Calculated properties

tetragonal Ti5TaCo4(110) slab (space group P4/mmm), 6.3 Å thick film | PBEsol | work function φ 4.21 eV
monoclinic CaAs2(010) slab (space group P2_1/m), 3.8 Å thick film | PBEsol | work function φ 3.82 eV
monoclinic VAu(010) slab (space group P2_1/m), 5.5 Å thick film | WC | work function φ 4.12 eV
tetragonal ZrNi2Si2(100) slab (space group I4/mmm), 11.2 Å thick film | vdW-DF-cx | work function φ 4.42 eV
Ag2RuBr6, neutral ruthenium vacancy in a sheet, 36-site supercell | PBEsol | work function φ 6.11 eV
Sr4RhAg, (010) film, about 14 Å thick (on the ordered crystal's own axes) | HSEsol | work function φ 2.65 eV
hexagonal FeCo4Pt(10-10) slab (space group P6/mmm), 10.4 Å thick film | PBEsol | work function φ 4.38 eV
TiV4Cr (space group C2/m), (010) surface, 8.3 Å film | HSE06 | work function φ 4.66 eV
tetragonal Ni3Ge(100) slab (space group I4/mmm), 9.0 Å thick film | PBEsol | work function φ 4.86 eV
tetragonal Au4Cu(101) slab (space group I4/mmm), 11.3 Å thick film | EV93 | work function φ 4.30 eV
cubic Zr2C(001) slab, 7.0 Å thick film | r2SCAN | work function φ 3.53 eV
monoclinic Ag4Cu(001) slab (space group C2/c), 9.2 Å thick film | PBEsol | work function φ 4.67 eV
Mg5Ni (space group P4/mmm), (110) surface, 8.8 Å film | optB88-vdW | work function φ 3.85 eV
monoclinic Ca3Pt4Ga2(001) slab (space group C2/m), 16.9 Å thick film | HSEsol | work function φ 2.96 eV
trigonal RuNi3Cu2(11-20) slab (space group P3m1), 5.1 Å thick film | r2SCAN (remark: doubtful) | work function φ 4.35 eV
Sc5Bi (space group Cmmm), (100) surface, 8.9 Å film | PBEsol | work function φ 3.22 eV